When interstitial Ti in GaAlSb2 in P-4m2 (an ordered alloy) is calculated with HSE06 (remark: a lower state may be missing; a charge may not be stable; a further charge may be stable; this method missed its lab check), the maximum stable charge state is 2 e.